formula & symmetry & system & theory & remark & result \\
\hline
LiGaSi & P6$_3$/mmc & - & DFT (PBEsol) & - & wavenumber of the lowest-lying optical phonon at the Brillouin zone centre (negative if imaginary) -163.6 cm-1 \\
TiNbZn$_2$ & P4/mmm & - & PET-OMAD-S (machine-learned potential) & - & elastic modulus C$_{44}$ 108.3 GPa; VRH Poisson's ratio 0.332; longitudinal sound velocity v$_l$ (polycrystalline) 5.194 km/s; v$_t$ (polycrystal) 2.607 km/s; elastic Debye temperature θ$_D$ 352.1 K \\
Si$_6$CSn$_2$Ge$_3$ & C2 & - & DFT (PBEsol) & - & cell volume per atom 20.5 A^3/atom \\
Mo2GaC MAX phase & P63/mmc & +2% biaxial strain in the (0001) plane & HSE06 hybrid DFT & - & wavenumber of the lowest-lying optical phonon at the Brillouin zone centre (negative if imaginary) 85.20 cm-1 \\
Ta2VC3 & P-3m1 & - & revTPSS & - & calculated band gap 0.00 eV \\
In$_3$GaSe$_3$S & R3m & - & r2SCAN+D4 & doubtful: it includes the strain energy of another functional's geometry & formation enthalpy -0.67 eV per atom \\
Cu$_2$YGaS$_4$ & I$\bar{4}$ & on the lattice of Cu2InGaS4 & r2SCAN meta-GGA & without LO-TO splitting & ω$_{max}$(Γ) 366 cm-1 \\
SnV3C2Ge2 & Pmm2 & - & DFT (PBEsol) & - & calculated band gap 0.00 eV \\
HgTl$_2$Cl$_2$ & I4/mmm & - & r2SCAN meta-GGA & - & cell volume per atom 36.3 A^3/atom \\
TmSc$_2$O$_4$I & P4/mmm & - & SevenNet-l3i5 (machine-learned potential) & - & wavenumber of the lowest-lying optical phonon at the Brillouin zone centre (negative if imaginary) -35.45 cm-1 \\
VNi$_2$Si$_2$ & I4/mmm & - & HSEsol & - & magnetic moment 0.21 μ_B/atom \\
Ba$_2$SrGa$_3$ & P$\bar{1}$ & - & r2SCAN meta-GGA & - & formation enthalpy -0.48 eV per atom \\
BeInAlSe$_2$S$_2$ & C2 & - & r2SCAN+rVV10 & - & electron band mass 0.25 mₑ \\
Ba$_4$SbCl$_5$ & Immm & - & DFT (PBEsol) & doubtful & ⟨ε$_∞$⟩ 4.219; directionally averaged long-wavelength refractive index 2.054 \\
RaBaSrSe$_3$ & C2/m & - & TASK & - & calculated band gap 3.65 eV \\
Zr$_3$BC$_3$ & P4/mmm & - & DFT (PBEsol) & - & cell volume per atom 12.1 A^3/atom \\
NiPt$_5$Co$_2$ & I4/mmm & - & PBEsol+DMFT & - & calculated band gap 0.00 eV \\
Y3Zn2Al & P4/mmm & - & HSE06 hybrid DFT & - & N(E) within ~0.2 eV of E$_F$ 0.542 states/eV per atom; Hill shear modulus 41.92 GPa; modulus of elasticity (Hill average) 102.9 GPa; elastic modulus C$_{11}$ 95.61 GPa; elastic modulus C$_{12}$ 43.41 GPa; elastic modulus C$_{13}$ 49.18 GPa \\
NbVW & P$\bar{3}$m1 & - & HSE06 hybrid DFT & without LO-TO splitting & ω$_{max}$(Γ) 279 cm-1 \\
NbVAl & Imma & - & PBEsol+DMFT & - & maximum PM-phase persistent d-shell moment 0.276 μ_B; max. instantaneous d moment 1.913 μ_B; mass enhancement m*/m 1.228 \\
CsK4CuO2Se & P4/mmm & +0.75% uniaxial strain along [001] & mBEEF & - & calculated minimum direct energy gap 1.631 eV \\
BaAg$_2$SiSe$_4$ & I$\bar{4}$2m & - & r2SCAN+rVV10 & - & formation enthalpy -0.92 eV per atom \\
TaV2Pd2 & Fmmm & - & r2SCAN+SOC & - & N(E) within ~0.4 eV of E$_F$ 0.916 states/eV per atom; excess enthalpy over a mechanical mixture of I4/mmm Ta$_3$Pd$_2$ and I4/mmm V$_3$Pd$_2$ 62.54 meV/atom \\
W$_2$IrRu & P4/mmm & - & PET-OMat-S (machine-learned potential) & without LO-TO splitting & ω$_{max}$(Γ) 201 cm-1 \\